Calculated properties

r2SCAN+rVV10 gives a neutral Se atom on As's site in clean GaAs(001)-β2(2×4) (2.55 nm² cell) (remark: this method missed its lab check; the reference has a trapped carrier, so it depends on that one's depth) a segregation energy from the seventh atomic layer to the top atomic layer, negative if favourable of -0.57 eV and a seventh-to-fifth-layer segregation energy, negative if favorable of -0.21 eV.